DFT results

With PBEsol, we obtain for a neutral In-on-Ga antisite (InGa) (site 2 of 2) in InGa4AlSb6 (P2) (vs. pure elements, 24 atoms/cell) a formation energy of 0.18 eV.
Calculations on the (11-20) surface of KScSeTe (R3m) (6.1 Å film) with PBEsol yield an ionization potential of 4.26 eV.
Calculations on an In substitutional on Sn (InSn) in SnGe5 (Cm) (1/6 substitution) with BLYP (remark: doubtful: it includes the strain energy of another functional's geometry) yield a substitution energy of 0.17 eV.
Calculations on RbCuFCl2 (I4/mcm) with HSE06 yield a calculated band gap of 0.00 eV.
Calculations on the (100) surface of TlSe-type InGaTe2 (I4/mcm) (16.5 Å film) with TM yield a calculated smallest direct gap of 0.237 eV.
Calculations on Nb2CuAl3(10-10) surface (P6_3/mmc) (film 4.4 angstroms in thickness) with mBEEF (remark: doubtful: the k-mesh, or the interpolation on it, may be too coarse) yield a work function of 4.31 eV.
With r²SCAN, we obtain for an In substitutional on Zn (InZn) in stannite Cu2ZnSiSe4 (1/4 substitution) a lattice constant a of 5.627 Å, a lattice constant c of 10.96 Å, a mean distance from the doped site to its 4 nearest neighbours of 2.706 Å and a change in volume per atom of 2.614 %.
Calculations on BaPdCuGa (R3m) with HSE06 yield a density of states within about 0.2 eV of the Fermi level of 0.492 states/eV per atom and a mean Fermi velocity of 6.271 10⁵ m/s.
With HSE06, we obtain for SrGaAlSe4(100) surface (P4/nbm) (film 15.3 angstroms in thickness) a surface energy of 0.21 J/m2.
Calculations on ordered PbS0.2Se0.6Te0.2(100) surface (I4mm) (film 8.7 angstroms in thickness) with rMS-RPBEl yield an ionization potential of 4.46 eV.
Calculations on ordered Al0.625Ga0.375Sb0.5As0.5 (Cm) with r²SCAN yield a formation energy of -0.20 eV/atom.
Calculations on ZrTiN(010) surface (C2/m) (film 9.5 angstroms in thickness) with HSE06 (remark: doubtful: it includes the strain energy of another functional's geometry) yield a surface energy of 2.33 J/m2.
With DD-r²SCANH, we obtain for Ga substituting for Mg (site 1 of 2) in MgCdTe2 (R3m) (1 in 8) a calculated gap between filled and empty levels of 0.000 eV.
Calculations on Y2ScAu2 (P4/mbm) with r²SCAN+SOC yield a density of states within about 0.2 eV of the Fermi level of 1.218 states/eV per atom.
Calculations on Ga4B4P5TeSb2 (P1) (small pair separation) with HSE06 (remark: doubtful: it includes the strain energy of another functional's geometry) yield an interaction energy of the pair (negative for attraction) of 0.167 eV.
Calculations on a neutral Si-site vacancy (VSi) (site 3 of 5) in ordered W0.8Mo0.2GeSi (Cm) (vs. pure elements, 30 atoms/cell) with HSE06 (remark: doubtful: it includes the strain energy of another functional's geometry) yield a formation energy of 2.75 eV.